Computed values

Formula & System & Method & Remark & Result \\
\hline
low-density non-crystalline InGaZnO$_4$ (mass density 5.53 g/cm³) & Zn atom (bonded to 4 O; 3.38 Å from the defect) at an O vacancy holding one H (charge -1; as H on metal; the missing O was bonded to 1 In and 2 Ga; nearest metals Ga at 1.6 Å, In at 2.3 Å, Ga at 2.6 Å, Zn at 3.5 Å and Ga at 3.5 Å) & r²SCAN & not checked against measurements; a learned potential made the glass; metals trap two of the electrons, and in HSE06 such forms are almost never as stable as charge +1; includes a lasting rearrangement of the glass; without the cell's charged background, about 0.2 eV higher per unit of positive charge; with the core hole its sign may differ & Zn 1s binding energy shift without final-state effects, relative to the Zn average in the defect-free film -0.24 eV; Zn 1s BE shift (initial state only, same atom, defective minus pristine) 0.03 eV \\
amorphous In-Ga-Zn-O (In:Ga:Zn = 1:1:4) & Zn atom (bonded to 5 O; 3.76 Å from the defect) at an O vacancy holding one H (charge +1; as H on metal; the missing O was bonded to 2 Ga and 1 Zn; nearest metals Zn at 1.9 Å, Ga at 1.9 Å, Ga at 1.9 Å, Ga at 3.2 Å and Ga at 3.4 Å) & r²SCAN & not checked against measurements; a learned potential made the glass; without the cell's charged background, about 0.2 eV higher per unit of positive charge; with the core hole its sign may differ & Zn 1s binding energy shift without final-state effects, relative to the Zn average in the defect-free film 0.16 eV; Zn 1s BE shift (initial state only, same atom, defective minus pristine) 0.06 eV \\
amorphous In-Zn mixed oxide with a molar In-to-Zn ratio of 1:3 & Zn atom (bonded to 4 O; 3.73 Å from the defect) at interstitial H (charge -1; as a hydroxyl; nearest metals Zn at 2.2 Å, Zn at 2.3 Å, In at 2.5 Å, In at 2.6 Å and In at 2.6 Å) & r²SCAN & not checked against measurements; a learned potential made the glass; it may ionize in a larger cell; metals trap two of the electrons, and in HSE06 such forms are almost never as stable as charge +1; includes a lasting rearrangement of the glass; without the cell's charged background, about 0.2 eV higher per unit of positive charge; with the core hole its sign may differ & Zn 1s binding energy shift without final-state effects, relative to the Zn average in the defect-free film 0.04 eV; Zn 1s BE shift (initial state only, same atom, defective minus pristine) -0.14 eV \\
amorphous In-Zn mixed oxide with a molar In-to-Zn ratio of 1:5 & Zn atom (bonded to 4 O; 3.48 Å from the defect) at interstitial H (charge -1; as H on metal; nearest metals Zn at 1.7 Å, Zn at 1.9 Å, Zn at 2.3 Å, Zn at 2.6 Å and Zn at 3.1 Å) & r²SCAN & not checked against measurements; a learned potential made the glass; usually not the lowest form at this charge; without the cell's charged background, about 0.2 eV higher per unit of positive charge; with the core hole its sign may differ & Zn 1s binding energy shift without final-state effects, relative to the Zn average in the defect-free film 0.23 eV; Zn 1s BE shift (initial state only, same atom, defective minus pristine) 0.07 eV \\
amorphous In-Ga-Zn-O (In:Ga:Zn = 2:1:2) & Zn atom (bonded to 4 O; 2.91 Å from the defect) at interstitial H (charge -1; as a hydroxyl; nearest metals Ga at 2.4 Å, Zn at 2.4 Å, Zn at 2.6 Å, Zn at 2.7 Å and Zn at 2.9 Å) & r²SCAN & not checked against measurements; a learned potential made the glass; metals trap two of the electrons, and in HSE06 such forms are almost never as stable as charge +1; includes a lasting rearrangement of the glass; without the cell's charged background, about 0.2 eV higher per unit of positive charge; with the core hole its sign may differ & Zn 1s binding energy shift without final-state effects, relative to the Zn average in the defect-free film -0.10 eV; Zn 1s BE shift (initial state only, same atom, defective minus pristine) 0.07 eV \\
amorphous In-Zn oxide (In:Zn = 1:1) & Zn atom (bonded to 4 O; to 5 O without the defect; 3.81 Å from the defect) at an O vacancy holding one H (charge +1; as H on metal; the missing O was bonded to 1 In and 3 Zn; nearest metals Zn at 1.7 Å, In at 2.2 Å, Zn at 2.4 Å, Zn at 2.5 Å and In at 3.3 Å) & r²SCAN & not checked against measurements; a learned potential made the glass; without the cell's charged background, about 0.2 eV higher per unit of positive charge; with the core hole its sign may differ & Zn 1s binding energy shift without final-state effects, relative to the Zn average in the defect-free film -0.05 eV; Zn 1s BE shift (initial state only, same atom, defective minus pristine) 0.22 eV \\
amorphous In-Ga-Zn-O (In:Ga:Zn = 1:1:2) & Zn atom (with a share of the trapped electrons; neighbours O at 2.00, 2.18 and 2.19 Å; nearest metal In at 2.56 Å; 1.62 Å from the defect) at an O vacancy holding one H (charge -1; as H on metal; the missing O was bonded to 1 In and 2 Zn; nearest metals Zn at 1.6 Å, Zn at 1.9 Å, In at 2.0 Å, Zn at 3.0 Å and Zn at 3.1 Å) & r²SCAN & not checked against measurements; a learned potential made the glass; it may ionize in a larger cell; metals trap two of the electrons, and in HSE06 such forms are almost never as stable as charge +1; without the cell's charged background, about 0.2 eV higher per unit of positive charge; with the core hole its sign may differ & Zn 1s binding energy shift without final-state effects, relative to the Zn average in the defect-free film 0.65 eV; Zn 1s BE shift (initial state only, same atom, defective minus pristine) 0.54 eV \\
amorphous In-Ga-Zn-O (In:Ga:Zn = 2:1:1) & Zn atom (bonded to 4 O; to 5 O without the defect; 3.87 Å from the defect) at an O vacancy (charge 0; the missing O was bonded to 1 In, 1 Ga and 1 Zn; nearest metals Zn at 1.5 Å, Ga at 1.7 Å, In at 2.1 Å, Ga at 2.9 Å and Zn at 3.5 Å) & r²SCAN & not checked against measurements; a learned potential made the glass; with the core hole its sign may differ & Zn 1s binding energy shift without final-state effects, relative to the Zn average in the defect-free film 0.10 eV; Zn 1s BE shift (initial state only, same atom, defective minus pristine) 0.08 eV \\
amorphous In-Ga-Zn-O (In:Ga:Zn = 4:1:1) & Zn atom (neighbours O at 1.89, 2.06, 2.10, 2.16 and 2.18 Å; nearest metal In at 2.96 Å), pristine, quenched model 3 & r²SCAN & not checked against measurements; a learned potential made the glass & Zn 1s binding energy shift without final-state effects, relative to the Zn average in the defect-free film -0.21 eV \\
amorphous In-Ga-Zn-O (In:Ga:Zn = 5:1:3) & Zn atom (bonded to 3 O; to 4 O without the defect; 2.38 Å from the defect) at an O vacancy (charge +2; the missing O was bonded to 1 Ga and 2 Zn; nearest metals Zn at 2.4 Å, Ga at 2.5 Å, Zn at 2.7 Å, Zn at 3.0 Å and Zn at 3.4 Å) & r²SCAN & not checked against measurements; a learned potential made the glass; includes a lasting rearrangement of the glass; without the cell's charged background, about 0.2 eV higher per unit of positive charge; with the core hole its sign may differ & Zn 1s binding energy shift without final-state effects, relative to the Zn average in the defect-free film 0.68 eV; Zn 1s BE shift (initial state only, same atom, defective minus pristine) 0.99 eV \\
amorphous In-Ga-Zn-O (In:Ga:Zn = 1:3:2) & Zn atom (bonded to 5 O; 3.24 Å from the defect) at an O vacancy (charge 0; the missing O was bonded to 1 In, 1 Ga and 1 Zn; nearest metals Zn at 1.5 Å, Ga at 1.6 Å, In at 2.5 Å, Ga at 3.1 Å and Ga at 3.1 Å) & r²SCAN & not checked against measurements; a learned potential made the glass; with the core hole its sign may differ & Zn 1s binding energy shift without final-state effects, relative to the Zn average in the defect-free film -0.11 eV; Zn 1s BE shift (initial state only, same atom, defective minus pristine) -0.05 eV \\
amorphous Ga-Zn mixed oxide with a molar Ga-to-Zn ratio of 1:5 & Zn atom (bonded to 4 O; to 3 O without the defect; 2.74 Å from the defect) at an O vacancy holding one H (charge +1; as H on metal; the missing O was bonded to 4 Zn; nearest metals Zn at 1.7 Å, Zn at 2.1 Å, Zn at 2.7 Å, Zn at 2.7 Å and Ga at 3.2 Å) & r²SCAN & not checked against measurements; a learned potential made the glass; without the cell's charged background, about 0.2 eV higher per unit of positive charge; with the core hole its sign may differ & Zn 1s binding energy shift without final-state effects, relative to the Zn average in the defect-free film 0.33 eV; Zn 1s BE shift (initial state only, same atom, defective minus pristine) -0.22 eV \\
amorphous Ga-Zn oxide (Ga:Zn = 1:2) & Zn atom (bonded to 6 O; to 5 O without the defect; 3.70 Å from the defect) at interstitial H (charge -1; as H on metal; nearest metals Zn at 1.6 Å, Zn at 1.8 Å, Zn at 2.8 Å, Zn at 3.2 Å and Ga at 3.3 Å) & r²SCAN & not checked against measurements; a learned potential made the glass; usually not the lowest form at this charge; includes a lasting rearrangement of the glass; without the cell's charged background, about 0.2 eV higher per unit of positive charge; with the core hole its sign may differ & Zn 1s binding energy shift without final-state effects, relative to the Zn average in the defect-free film -0.07 eV; Zn 1s BE shift (initial state only, same atom, defective minus pristine) -0.39 eV \\